Calculated properties

Compound  Symmetry  System  Method  Remark  Result
MgCdZnO3  P3m1  (11-20) slab, 7.7 Å film  PBEsol  -  theoretical minimum vertical band gap 1.015 eV
Pt3PdGe2Si2  Pm  -  r²SCAN  -  density of states within about 0.4 eV of the Fermi energy 0.255 states/eV per atom
delafossite CuAlO2  R-3m  Cd substituting for Al, 1 in 7  HSE06  -  theoretical max. energy gap near EF 2.493 eV; theoretical HOMO-LUMO energy gap ΔEHL 0.000 eV; total magnetization of the cell 1 μ_B; maximum atom-resolved spin moment 0.181 μ_B
HfPtSSe3  Pm  -  LDA  without LO-TO splitting  highest optical phonon frequency at Γ 388 1/cm
Sr2PbBaHF7  Pm  -  PBEsol  -  ρ 5.276 g/cc; average nearest-neighbor distance 2.431 Å; cell length a 7.136 Å; lattice constant b 4.186 Å; unit cell dimension c 7.302 Å; lattice angle β of the conventional cell 109.4 °
ZrTiO4  Pmn2_1  (100) slab, 3.9 Å film  PBE  -  valence band maximum below the vacuum level 7.7 eV
AgO  P4_2/mmc  (101) slab, 11.1 Å film  PBEsol  -  surface energy γ 0.5 J m⁻²
ScInAlBP4  Cm  -  PET-OMat-S (machine-learned potential)  -  E_f -0.3 eV per atom
SrMnO3  P6_3/mmc  -  r²SCAN  not the ground state; doubtful: it includes the strain energy of another functional's geometry  E_f -2.6 eV per atom
TlBiTe2  R-3m  (10-10) slab, 7.9 Å film  RPBE  -  valence band maximum below the vacuum level 4.3 eV
W4MoS10  Cm  -  PBE+D3(BJ)  -  E_f -1.0 eV per atom
Al3GaB4N4As4  P-6m2  -  mBJ  doubtful: the gap is so narrow that the bands may be inverted  electron effective mass m* 0.12 m_e